[r2SCAN+rVV10] ZnTe(100) on a Ca4Al6O13(100) substrate: ideal work of separation = 0.757 J/m2, shortest film–substrate distance = 1.93 Å, interface dipole = 1.35 eV
[r2SCAN+rVV10 with HSE06 band edges] ZnAl2S4(111) with a Pd2B(110) overlayer (remark: this method failed a lab check: a barrier's change between two metals on one substrate): Schottky barrier Φn = 1.93 eV, Schottky barrier Φp = 1.48 eV
[r2SCAN+rVV10] TbTe(100) on an InAs(100) substrate: shortest film–substrate distance = 3.04 Å, interface dipole = -0.370 eV
[r2SCAN with HSE06 band edges] Pb3Ca on amorphous Al2O3 (remark: a learned potential made the glass; doubtful): Schottky barrier Φp = 4.83 eV
[HSE06 + SOC] InxGa1−xAs (x = 0.125)/In0.0625Al0.25Ga0.6875P heterostructure, pseudomorphic on GaAs(001): conduction-band offset (In0.0625Al0.25Ga0.6875P minus In0.125Ga0.875As) = 0.172 eV, valence-band offset (In0.125Ga0.875As minus In0.0625Al0.25Ga0.6875P) = 0.509 eV, calculated bandgap of In0.125Ga0.875As = 1.09 eV, calculated bandgap of In0.0625Al0.25Ga0.6875P = 1.77 eV
[HSE06 + SOC] GaN/In0.125Al0.75Ga0.125N heterostructure, pseudomorphic on GaN(0001): conduction-band offset (In0.125Al0.75Ga0.125N minus GaN) = 0.494 eV, calculated bandgap of GaN = 3.22 eV, calculated bandgap of In0.125Al0.75Ga0.125N = 4.08 eV
[r2SCAN+rVV10 with HSE06 band edges] single-layer WSSe (Se side down)/Zn(10-10) interface (remark: this method failed a lab check: a barrier's change between two contacts, against spectra): Schottky barrier Φn = 1.02 eV, Schottky barrier Φp = 0.914 eV
[r2SCAN+rVV10] monolayer CdBr2 stacked on monolayer antimonene: E_bind = 9.63 meV/Å², separation between the two sheets = 3.76 Å, interface dipole = -0.0403 eV
[r2SCAN+rVV10] Pd4S(100) on a BeAl2O4(101) substrate (remark: this method failed a lab check: work of separation): ideal work of separation = 1.54 J/m2
[r2SCAN+rVV10] InOF(100) on a CuAlSe2(110) substrate: ideal work of separation = 1.23 J/m2, shortest film–substrate distance = 1.71 Å, interface dipole = 0.624 eV
[r2SCAN] amorphous HfO2 with a Ru3Os metal gate (remark: a learned potential made the glass): workfunction of the detached gate metal = 4.59 eV, unrelaxed work of adhesion = 2.02 J/m2
[r2SCAN+rVV10 with HSE06 band edges] Fm-3m LaS(100) on R-3m B6As(10-11) (remark: this method failed a lab check: a barrier's change between two metals on one substrate): Schottky barrier Φn = 1.54 eV, Schottky barrier Φp = 1.85 eV